First-principles data

Q: What does MACE-MPA-0 (machine-learned potential) give for HgAu2O4 [I41/a]?
A: The volume is 14.0 Å³ per atom.

Task: estimate the HSE06 result for a lithium-on-magnesium substitution in ZnPd8Mg2 [Cmmm] (substitution level 1/6).
Answer: substitution energy 1.20 eV

Task: estimate the r2SCAN+rVV10 result for the (110) Al2SbBi surface [I-42d] (slab thickness = 13.3 Å).
Answer: surface energy 0.68 J/m²

Task: estimate the vdW-DF-cx result for the (001) InPdSr surface [Pnma] (slab thickness = 4.2 Å).
Answer: work function 1.79 eV

Task: estimate the HSE06 result for a niobium-on-tantalum substitution (site 2 of 2) in WTaC [P-3m1] (Nb doping level: 25%).
Answer: density of states within about 0.4 eV of the Fermi level 0.282 states/eV per atom

Q: What does PBEsol give for the (010) surface of HfSb2 [Pnnm] (3.7 Å film)?
A: The density of states within about 0.2 eV of the Fermi level is 0.833 states/eV per atom.

Task: estimate the optPBE-vdW result for the (001) Nb2B3 surface [Cmcm] (slab thickness = 9.3 Å).
Answer: work function 4.40 eV

Q: What does LDA give for a sulfur-on-phosphorus substitution (site 2 of 6) in GaB2P3 [Cm] (substitution level 1/12) (remark: doubtful: it includes the strain energy of another functional's geometry)?
A: The substitution energy is 0.91 eV.

Task: estimate the PBEsol result for the (11-20) LuKO2 surface [R-3m] (slab thickness = 6.7 Å).
Answer: surface energy 1.14 J/m²

Task: estimate the r2SCAN result for the (001) surface of Sr3Si2As4 [C2/c] (6.2 Å film).
Answer: mean distance to the nearest neighbour 2.581 Å, distance between the film's outermost nuclei 3.632 Å and shortest distance between two atoms 2.270 Å

Task: estimate the r2SCAN result for In2Ga2P3As [Pm].
Answer: lattice constant a 7.023 Å, lattice constant b 4.046 Å and lattice constant c 13.47 Å

Task: estimate the HSEsol+SOC result for the (010) Ag2GeTe3 surface [Cc] (slab thickness = 20.0 Å).
Answer: ionization potential 5.17 eV

Task: estimate the r2SCAN+D3(BJ) result for a neutral indium vacancy (next to 1 In and 3 Se) in GaIn2Se3 [C2/m] (36-site supercell).
Answer: net spin moment of the cell 1 μB and largest spin moment on one atom 0.421 μB

Q: What does r2SCAN give for the (100) Ni2Pt4Fe3 surface [C2/m] (slab thickness = 7.8 Å)?
A: The net magnetic moment is 1.45 μB per atom.

Q: What does LDA give for the (10-10) Sc2SiTe surface [R-3m] (slab thickness = 6.8 Å) (remark: doubtful: it includes the strain energy of another functional's geometry)?
A: The surface energy is 1.04 J/m².

Q: What does r2SCAN+D3(BJ)-ATM give for a bromine-on-nitrogen substitution in indium mononitride (InN) [F-43m] (substitution level 1/16) (remark: doubtful)?
A: The substitution energy is 1.29 eV.

Task: estimate the vdW-DF-cx result for the (100) YLa2Mg surface [I-4m2] (slab thickness = 12.3 Å).
Answer: density of states within about 0.2 eV of the Fermi level 1.447 states/eV per atom

Q: What does optB88-vdW give for a zinc-on-germanium substitution (site 2 of 3) in IrGe4 [P3121] (substitution level 1/24)?
A: The density of states within about 0.4 eV of the Fermi level is 0.289 states/eV per atom.

Task: estimate the PBEsol result for SnSr2Sb2 [P4/mbm].
Answer: formation energy -0.75 eV per atom

Task: estimate the LDA result for a calcium-on-rubidium substitution in α-rubidium azide (substitution level 1/8).
Answer: calculated widest gap near the Fermi level 3.708 eV and calculated gap between filled and empty levels 0.000 eV

Task: estimate the LDA result for a sulfur-on-oxygen substitution (next to 3 Ca and 3 Mg) in MgCa2O3 [P-3m1] (substitution level 1/12) (remark: doubtful: it includes the strain energy of another functional's geometry).
Answer: substitution energy 3.70 eV

Task: estimate the r2SCAN result for the (100) surface of YScIn2N4 [I-4m2] (9.4 Å film).
Answer: calculated smallest direct gap 1.431 eV

Q: What does HSE06 give for MnRb2I6 [Fm-3m]?
A: The largest spin moment on one atom is 4.176 μB.

Task: estimate the MACE-MPA-0 (machine-learned potential) result for GaCrV5Ta [Pmm2].
Answer: transverse speed of sound in a polycrystal 2.750 km/s and elastic Debye temperature 379.9 K

Task: estimate the N12 result for neutral antisite ruthenium on the titanium sublattice (site 3 of 3) in Ru6NbTa2Ti3 [P4mm] (pure-element reservoirs, 24-atom supercell).
Answer: formation energy 2.11 eV

Q: What does r2SCAN-L give for In3Ge [I4/mmm] (remark: doubtful: the cell and its end members may not have kept one structure)?
A: The energy of mixing from In and Ge in the I4/mmm structure is 3.357 meV/atom.

Task: estimate the r2SCAN+D3(BJ) result for Sn2Te3S [Fmm2].
Answer: mean distance from Te to its 2 nearest neighbours 2.771 Å

Q: What does r2SCAN+SOC give for a tin-on-indium substitution in ordered In0.25Ga0.25Al0.5Sb [P-42m] (substitution level 1/6) (remark: doubtful: it includes the strain energy of another functional's geometry)?
A: The substitution energy is 0.39 eV.

Q: What does AM05 give for a neutral In-on-Al antisite (site 2 of 2) in In2Al3P5 [I-4m2] (30-atom cell, from the pure elements) (remark: doubtful: it includes the strain energy of another functional's geometry)?
A: The formation energy is 0.58 eV.

Q: What does N12 give for Co3Si [Cmcm]?
A: The net magnetic moment is 0.68 μB per atom.

Task: estimate the HSE06 result for the (0001) Zn2Pt3Ti2 surface [R-3m] (slab thickness = 13.2 Å) (remark: doubtful: it includes the strain energy of another functional's geometry).
Answer: surface energy 0.88 J/m²

Task: estimate the r2SCAN result for the (001) CsO4Br surface [I41/amd] (slab thickness = 11.1 Å).
Answer: electron affinity 3.29 eV